Formula, Symmetry, Case, Theory, Remark, "Equilibrium activation energy for diffusion by the Ir vacancy mechanism, relative to its most stable site (Ir-rich limit) [eV]", "Activation energy for Ir-vacancy-mediated diffusion at equilibrium under O-rich conditions, referenced to the most stable site [eV]"
IrO2, P42/mnm, "solute W atoms, rich limits set by the pure elements or spontaneous vacancies, ignoring other compounds", optB86b-vdW on r2SCAN geometries, the same calculation in r2SCAN missed its lab check; this route is in doubt, 6.52, 3.68